Relaxed structures from a DFT study of Mg on Ga's site at the P core of the 30° Shockley partial in GaP (F-43m)

They can include metastable forms and reference structures, such as a clean host or a free molecule. Learned potentials proposed many of the starting structures, and made any amorphous part.

The defect in the dipole's cell (Ga287MgP288, net moment 1 μB), relaxed in r2SCAN:
576
Lattice="20.6184 -18.908 0.9328 19.5518 18.908 -0.8187 0 0 15.4207" pbc="T T T"
P 12.014 9.044 -0.349
Ga 27.619 9.831 -0.269
P 16.526 5.886 -0.183
Ga 25.433 6.677 -0.188
P 18.736 9.028 -0.159
P 25.408 9.03 -0.195
Ga 14.257 9.822 -0.231
P 14.284 12.192 -0.206
P 21.066 2.74 -0.068
Ga 23.277 3.531 -0.086
P 23.219 5.888 -0.142
Ga 18.755 6.667 -0.146
Ga 20.962 9.811 -0.149
P 20.966 12.172 -0.115
Ga 16.527 12.969 -0.131
Ga 23.187 12.957 -0.138
P 23.208 15.315 -0.063
Ga 21.177 0.382 0.047
P 16.588 15.333 -0.049
Ga 18.832 16.133 -0.02
Ga 14.592 0.36 0.064
Ga 25.823 -2.751 0.238
P 12.474 -0.513 0.184
Ga 12.514 -2.826 0.316
P 28.167 -6.672 0.388
P 30.426 -3.456 0.399
Ga 10.315 -6.053 0.465
Ga 30.407 -5.847 0.482
P 10.351 -3.748 0.489
P 8.068 -6.741 0.58
Ga 5.862 -2.79 0.701
Ga 32.694 -2.705 0.819
P 5.868 -0.417 0.867
Ga 3.735 0.425 0.95
P 39.626 -0.406 1.054
Ga 37.423 0.398 1.106
P 32.859 -0.355 1.21
P 4.053 2.772 1.157
Ga 6.332 3.536 1.214
P 6.384 5.902 1.317
Ga 33.163 3.614 1.44
P 33.202 5.958 1.477
Ga 8.638 6.665 1.491
P 10.974 2.671 1.587
P 30.954 2.888 1.614
P 13.155 5.879 1.645
Ga 28.755 6.733 1.619
P 28.744 9.074 1.638
Ga 10.893 9.854 1.553
P 9.185 -0.624 1.704
Ga 13.198 3.509 1.705
P 26.557 5.904 1.729
Ga 15.391 6.667 1.728
P 15.381 9.034 1.709
Ga 24.296 9.81 1.742
P 17.717 2.741 1.83
P 24.402 2.747 1.844
Ga 19.938 3.526 1.847
Ga 26.605 3.546 1.79
P 19.88 5.885 1.79
Ga 22.102 6.669 1.786
P 22.076 9.027 1.775
Ga 17.617 9.815 1.765
P 17.633 12.18 1.799
P 24.291 12.164 1.773
Ga 19.864 12.966 1.822
P 28.889 -0.392 1.902
Ga 24.529 0.39 1.949
P 19.913 15.329 1.902
Ga 22.14 16.129 1.89
P 15.67 -0.405 2.034
P 22.324 -0.406 1.976
Ga 11.306 0.336 1.989
Ga 17.87 0.386 1.996
P 18.007 -16.143 2.115
Ga 20.235 -15.345 2.085
P 20.236 -3.546 2.107
Ga 15.781 -2.762 2.138
Ga 22.456 -2.762 2.112
P 20.297 -12.984 2.162
Ga 15.868 -12.179 2.22
Ga 22.531 -12.199 2.172
P 15.871 -9.827 2.245
P 22.551 -9.837 2.2
Ga 24.788 -9.056 2.243
Ga 18.092 -9.043 2.202
P 18.07 -6.687 2.186
P 24.779 -6.692 2.219
Ga 20.292 -5.903 2.171
P 13.59 -3.597 2.246
P 26.972 -3.538 2.203
Ga 29.201 -2.716 2.247
Ga 30.94 0.63 2.237
Ga 13.623 -5.94 2.278
Ga 27.013 -5.901 2.289
Ga 9.189 -2.906 2.347
P 29.276 -9.86 2.389
Ga 11.42 -9.074 2.378
P 11.408 -6.732 2.409
P 31.533 -6.669 2.442
Ga 6.954 -5.966 2.522
Ga 33.784 -5.915 2.645
P 6.968 -3.62 2.577
P 33.838 -3.549 2.727
Ga 7.198 0.375 2.668
Ga 36.104 -2.779 2.821
P 2.707 -0.41 2.877
Ga 0.517 0.404 2.92
P 36.333 -0.418 3.02
Ga 34.146 0.369 3.107
P 7.491 2.703 3.134
P 34.248 2.757 3.319
Ga 9.781 3.429 3.444
P 9.771 5.827 3.443
Ga 32.098 6.727 3.427
P 29.86 6.021 3.544
Ga 12.009 6.652 3.547
P 12.013 9.037 3.505
Ga 29.883 3.701 3.554
Ga 14.255 9.819 3.625
Ga 27.632 9.834 3.585
P 14.344 2.732 3.684
P 27.728 2.759 3.705
Ga 16.579 3.52 3.738
P 16.523 5.883 3.673
P 23.228 5.891 3.712
Ga 18.754 6.667 3.709
Ga 25.443 6.684 3.663
P 18.737 9.03 3.695
P 25.416 9.039 3.659
Ga 20.965 9.816 3.706
P 14.277 12.191 3.652
P 20.977 12.179 3.738
Ga 16.52 12.966 3.73
Ga 23.202 12.968 3.716
Ga 27.801 0.379 3.844
P 21.075 2.743 3.785
Ga 23.285 3.532 3.766
P 16.574 15.329 3.817
P 23.252 15.332 3.787
Ga 18.814 16.128 3.843
P 19.02 -0.404 3.913
P 25.611 -0.404 3.912
Ga 14.476 0.379 3.922
Ga 21.221 0.387 3.899
P 21.327 -16.138 4.009
Ga 23.57 -15.341 4.021
Ga 19.121 -2.761 4.028
P 12.235 -0.428 4.04
Ga 16.906 -15.345 4.06
P 16.965 -12.984 4.13
P 23.64 -12.98 4.104
Ga 19.188 -12.194 4.097
P 19.202 -9.834 4.126
Ga 21.43 -9.05 4.124
P 21.414 -6.69 4.107
Ga 16.96 -5.908 4.119
Ga 23.644 -5.91 4.131
P 16.911 -3.553 4.059
P 23.59 -3.551 4.061
Ga 12.448 -2.779 4.143
Ga 25.815 -2.756 4.096
Ga 25.885 -12.203 4.165
P 25.916 -9.834 4.185
Ga 14.767 -9.058 4.19
P 14.75 -6.712 4.186
P 28.17 -6.666 4.241
P 30.44 -3.446 4.242
P 12.55 -9.844 4.273
Ga 28.159 -9.046 4.289
Ga 10.267 -5.908 4.329
Ga 30.411 -5.838 4.332
P 8.064 -6.723 4.436
P 10.23 -3.527 4.354
Ga 5.934 -2.795 4.549
Ga 32.73 -2.738 4.659
P 6.162 -0.426 4.66
Ga 31.01 0.626 4.729
Ga 3.926 0.396 4.763
P 39.572 -0.411 4.937
Ga 37.381 0.401 4.994
P 4.086 2.76 5
P 33.06 -0.413 5.054
Ga 6.349 3.528 5.057
P 6.393 5.897 5.159
Ga 33.189 3.619 5.269
P 33.212 5.961 5.333
Ga 8.646 6.655 5.334
P 30.995 2.871 5.428
Ga 10.893 9.855 5.406
P 10.939 2.667 5.481
P 13.147 5.869 5.506
Ga 28.754 6.74 5.495
P 28.745 9.08 5.503
Ga 13.191 3.496 5.58
Ga 26.605 3.549 5.618
P 19.884 5.887 5.643
P 26.557 5.908 5.586
Ga 15.388 6.661 5.585
Ga 22.105 6.671 5.637
P 15.381 9.029 5.563
P 22.077 9.028 5.629
Ga 17.617 9.812 5.62
Ga 24.297 9.81 5.596
P 24.29 12.164 5.632
P 29.074 -0.34 5.746
P 17.728 2.744 5.683
P 24.403 2.748 5.702
Ga 19.948 3.529 5.7
P 17.638 12.176 5.652
Ga 19.869 12.966 5.673
P 19.923 15.329 5.748
Ga 22.152 16.134 5.731
P 15.683 -0.409 5.821
Ga 17.883 0.388 5.808
Ga 24.522 0.391 5.83
Ga 20.225 -15.34 5.945
P 22.323 -0.405 5.851
P 17.997 -16.141 5.974
P 20.293 -12.98 6.019
Ga 22.525 -12.19 6.029
P 18.074 -6.688 6.049
Ga 20.296 -5.904 6.031
P 13.585 -3.574 6.049
P 20.241 -3.547 5.97
Ga 15.786 -2.766 5.972
Ga 22.46 -2.762 5.971
Ga 11.181 0.357 6.025
Ga 15.877 -12.18 6.075
P 15.878 -9.83 6.107
P 22.551 -9.828 6.056
Ga 18.096 -9.044 6.061
Ga 24.789 -9.047 6.1
P 24.786 -6.681 6.074
Ga 13.625 -5.928 6.107
Ga 27.023 -5.884 6.139
P 26.996 -3.516 6.052
Ga 29.231 -2.681 6.088
P 29.279 -9.867 6.236
Ga 11.423 -9.076 6.201
P 11.414 -6.733 6.204
P 31.53 -6.668 6.296
Ga 6.954 -5.97 6.388
Ga 9.164 -2.889 6.395
Ga 33.782 -5.918 6.508
P 6.952 -3.625 6.468
P 33.83 -3.551 6.6
Ga 36.092 -2.771 6.688
P 2.758 -0.402 6.665
Ga 0.558 0.404 6.729
Ga 7.082 0.406 6.7
P 36.276 -0.405 6.919
Ga 34.082 0.433 7.006
P 7.462 2.738 7.009
P 9.16 -0.595 7.065
P 34.243 2.792 7.182
Ga 9.766 3.459 7.333
P 9.764 5.848 7.301
Ga 32.095 6.738 7.277
Ga 29.892 3.602 7.375
P 29.88 5.955 7.394
Ga 12.008 6.661 7.406
P 12.014 9.043 7.358
Ga 27.622 9.835 7.441
P 14.374 2.739 7.54
P 16.532 5.894 7.529
Ga 25.436 6.679 7.517
P 25.412 9.034 7.515
Ga 14.259 9.818 7.48
P 14.286 12.187 7.505
Ga 27.901 0.433 7.641
P 21.071 2.743 7.642
P 27.715 2.78 7.555
Ga 16.596 3.535 7.592
Ga 23.282 3.534 7.62
P 23.222 5.891 7.568
Ga 18.762 6.673 7.564
P 18.739 9.033 7.551
Ga 20.966 9.816 7.561
P 20.97 12.176 7.595
Ga 16.529 12.966 7.581
Ga 23.192 12.961 7.572
P 23.215 15.32 7.646
P 16.592 15.33 7.664
Ga 18.836 16.131 7.694
P 12.481 -0.445 7.813
P 18.984 -0.401 7.765
P 25.691 -0.391 7.753
Ga 14.636 0.392 7.751
Ga 21.191 0.385 7.754
P 21.339 -16.138 7.854
Ga 16.914 -15.339 7.923
Ga 23.581 -15.344 7.864
P 23.644 -12.982 7.949
P 16.895 -3.547 7.912
P 23.605 -3.541 7.917
Ga 19.108 -2.758 7.881
Ga 25.833 -2.748 7.944
P 16.968 -12.98 7.99
Ga 19.191 -12.191 7.957
Ga 25.89 -12.21 8.013
P 19.208 -9.832 7.984
P 25.916 -9.837 8.035
Ga 14.756 -9.05 8.04
Ga 21.435 -9.046 7.983
P 14.733 -6.699 8.033
P 21.422 -6.686 7.964
Ga 16.95 -5.904 7.973
Ga 23.652 -5.903 7.987
Ga 12.504 -2.808 7.991
P 12.531 -9.819 8.13
Ga 28.157 -9.045 8.134
P 28.167 -6.665 8.092
P 30.424 -3.451 8.101
Ga 10.322 -6.051 8.174
Ga 30.407 -5.844 8.187
P 10.352 -3.739 8.188
P 8.074 -6.735 8.291
Ga 5.871 -2.787 8.412
Ga 32.694 -2.734 8.52
P 5.914 -0.41 8.556
Ga 3.765 0.424 8.649
P 39.64 -0.408 8.775
Ga 37.442 0.399 8.825
P 32.908 -0.375 8.906
P 4.059 2.774 8.863
Ga 6.333 3.542 8.929
P 6.384 5.909 9.021
Ga 33.195 3.626 9.141
P 33.208 5.966 9.186
Ga 8.635 6.685 9.184
P 9.234 -0.593 9.33
P 10.984 2.699 9.313
P 30.973 2.916 9.336
Ga 28.756 6.737 9.325
P 28.746 9.079 9.349
Ga 10.895 9.857 9.26
Ga 13.212 3.526 9.43
P 13.161 5.893 9.357
P 26.558 5.91 9.439
Ga 15.398 6.675 9.442
P 15.386 9.04 9.421
P 17.726 2.747 9.544
Ga 26.601 3.553 9.488
P 19.885 5.89 9.5
Ga 22.105 6.674 9.495
P 22.08 9.032 9.485
Ga 17.621 9.819 9.477
Ga 24.3 9.817 9.451
P 17.638 12.182 9.511
P 24.298 12.173 9.482
Ga 19.869 12.968 9.533
P 24.402 2.75 9.553
Ga 19.944 3.532 9.557
P 19.92 15.33 9.614
Ga 22.149 16.131 9.601
P 15.684 -0.401 9.719
P 22.329 -0.403 9.688
P 28.922 -0.392 9.659
Ga 11.349 0.367 9.677
Ga 17.879 0.391 9.688
Ga 24.536 0.393 9.656
Ga 30.979 0.64 9.748
P 18.015 -16.142 9.827
Ga 20.241 -15.343 9.797
P 20.239 -3.543 9.819
Ga 15.783 -2.759 9.839
Ga 22.46 -2.76 9.822
P 20.3 -12.982 9.874
Ga 15.876 -12.174 9.93
Ga 22.534 -12.197 9.884
P 22.554 -9.834 9.912
Ga 18.095 -9.041 9.913
P 18.072 -6.685 9.899
P 24.783 -6.688 9.93
Ga 20.295 -5.901 9.883
P 13.586 -3.578 9.927
P 26.981 -3.532 9.914
P 15.874 -9.824 9.957
Ga 24.79 -9.053 9.954
Ga 13.622 -5.926 9.97
Ga 27.018 -5.9 9.998
Ga 9.204 -2.875 10.044
Ga 29.22 -2.735 9.969
P 29.274 -9.846 10.086
Ga 11.42 -9.062 10.089
P 11.407 -6.716 10.124
P 31.533 -6.667 10.149
Ga 6.963 -5.953 10.232
P 6.983 -3.603 10.285
Ga 33.787 -5.921 10.355
P 33.839 -3.554 10.435
Ga 7.234 0.4 10.358
Ga 36.106 -2.783 10.531
P 2.734 -0.408 10.581
Ga 0.538 0.403 10.631
P 36.329 -0.419 10.733
Ga 34.155 0.396 10.807
P 7.506 2.726 10.838
P 34.26 2.77 11.029
P 9.764 5.885 11.129
Ga 32.101 6.732 11.135
Ga 9.787 3.508 11.155
P 12.017 9.052 11.214
Ga 29.858 3.706 11.261
P 29.861 6.023 11.253
Ga 12.013 6.671 11.258
Ga 14.259 9.828 11.337
Ga 27.634 9.845 11.294
P 14.352 2.742 11.397
P 27.711 2.772 11.417
Ga 16.579 3.528 11.45
P 16.529 5.891 11.385
P 23.227 5.894 11.421
Ga 18.758 6.672 11.42
Ga 25.441 6.69 11.372
P 18.741 9.034 11.406
P 25.418 9.045 11.369
Ga 20.968 9.819 11.416
P 14.28 12.198 11.364
P 20.981 12.182 11.449
Ga 16.523 12.969 11.44
Ga 23.207 12.972 11.427
P 21.072 2.745 11.496
Ga 23.281 3.536 11.475
P 16.576 15.332 11.528
P 23.26 15.336 11.498
P 19.005 -0.401 11.621
P 25.61 -0.405 11.623
Ga 14.492 0.38 11.603
Ga 21.207 0.388 11.604
Ga 27.788 0.405 11.566
Ga 18.818 16.129 11.552
P 21.334 -16.138 11.719
Ga 23.576 -15.343 11.732
Ga 19.113 -2.758 11.736
P 12.3 -0.416 11.664
Ga 16.924 -15.339 11.772
P 16.968 -12.979 11.842
P 23.644 -12.981 11.814
Ga 19.192 -12.191 11.809
P 19.204 -9.831 11.838
Ga 21.432 -9.048 11.836
P 21.415 -6.688 11.819
Ga 16.955 -5.903 11.827
Ga 23.646 -5.909 11.843
P 16.903 -3.548 11.768
P 23.592 -3.548 11.773
Ga 25.819 -2.759 11.808
Ga 12.459 -2.744 11.83
Ga 25.889 -12.204 11.877
P 25.917 -9.835 11.895
Ga 14.764 -9.047 11.896
P 14.742 -6.698 11.888
P 12.548 -9.838 11.982
Ga 28.159 -9.049 11.997
P 28.169 -6.669 11.952
Ga 10.264 -5.869 12.042
Ga 30.412 -5.856 12.046
P 30.436 -3.464 11.962
P 8.068 -6.712 12.146
P 10.229 -3.478 12.073
Ga 5.944 -2.787 12.261
Ga 32.717 -2.759 12.361
P 6.195 -0.421 12.364
Ga 3.95 0.395 12.471
P 39.574 -0.409 12.641
Ga 30.966 0.638 12.639
P 33.018 -0.41 12.719
Ga 37.379 0.402 12.705
P 4.09 2.759 12.71
Ga 6.354 3.524 12.772
P 6.397 5.896 12.869
Ga 33.2 3.622 12.98
P 33.208 5.963 13.043
Ga 8.648 6.664 13.046
P 10.906 2.773 13.118
P 30.984 2.9 13.138
Ga 10.895 9.855 13.119
P 13.157 5.891 13.214
Ga 28.75 6.745 13.205
P 28.743 9.084 13.21
Ga 13.153 3.518 13.271
Ga 26.589 3.558 13.338
P 26.552 5.913 13.295
Ga 15.392 6.674 13.296
Ga 22.102 6.669 13.349
P 15.386 9.04 13.274
P 22.075 9.026 13.34
Ga 17.621 9.818 13.331
Ga 24.294 9.807 13.308
P 24.286 12.16 13.343
P 17.722 2.743 13.395
P 24.392 2.749 13.41
Ga 19.94 3.527 13.412
P 19.882 5.886 13.354
P 17.64 12.18 13.362
Ga 19.872 12.969 13.383
Ga 22.155 16.136 13.441
P 15.663 -0.405 13.537
P 29.022 -0.363 13.47
Ga 17.862 0.385 13.523
Ga 24.499 0.391 13.536
P 19.925 15.331 13.458
P 22.303 -0.407 13.556
P 18.001 -16.14 13.688
Ga 20.23 -15.341 13.656
P 20.295 -12.981 13.73
Ga 22.529 -12.191 13.74
Ga 20.29 -5.903 13.741
P 20.232 -3.546 13.679
Ga 15.772 -2.759 13.682
Ga 22.452 -2.763 13.681
Mg 11.127 0.372 13.716
Ga 15.875 -12.175 13.785
P 15.872 -9.824 13.816
P 22.553 -9.83 13.767
Ga 18.093 -9.041 13.771
Ga 24.791 -9.05 13.812
P 18.068 -6.685 13.758
P 24.786 -6.684 13.786
Ga 13.619 -5.913 13.814
P 13.571 -3.564 13.756
P 26.991 -3.523 13.768
Ga 29.232 -2.712 13.817
P 29.279 -9.86 13.949
Ga 11.419 -9.066 13.909
P 11.408 -6.722 13.911
Ga 27.023 -5.893 13.855
P 31.531 -6.669 14.011
Ga 6.947 -5.973 14.099
Ga 9.144 -2.861 14.144
Ga 33.78 -5.91 14.219
P 6.945 -3.634 14.181
P 33.822 -3.539 14.312
Ga 36.086 -2.768 14.395
P 2.761 -0.401 14.369
Ga 0.559 0.403 14.434
Ga 7.06 0.383 14.448
P 36.24 -0.4 14.614
Ga 34.034 0.437 14.738
P 7.452 2.726 14.721
P 9.095 -0.607 14.895
P 34.231 2.793 14.898
Ga 9.759 3.47 15
P 9.757 5.859 15.021
Ga 32.09 6.736 14.992
Ga 29.874 3.607 15.116
P 29.873 5.958 15.099
Ga 12.005 6.661 15.113
P 14.347 2.72 15.236
P 27.699 2.778 15.262
Ga 16.569 3.522 15.297
Ga 27.853 0.43 15.374
P 18.968 -0.402 15.482
P 25.655 -0.396 15.451
P 21.341 -16.14 15.565
Ga 16.907 -15.34 15.633
Ga 23.583 -15.346 15.575
P 16.885 -3.544 15.623
P 23.596 -3.546 15.625
Ga 19.099 -2.758 15.593
P 16.963 -12.981 15.699
P 23.646 -12.984 15.66
Ga 19.188 -12.193 15.666
Ga 25.894 -12.214 15.724
P 19.204 -9.833 15.693
P 25.918 -9.842 15.748
Ga 21.432 -9.048 15.692
P 14.725 -6.692 15.744
P 21.417 -6.688 15.673
Ga 16.943 -5.901 15.684
Ga 23.647 -5.907 15.697
P 12.528 -9.821 15.836
Ga 14.751 -9.045 15.751
Ga 28.159 -9.053 15.853
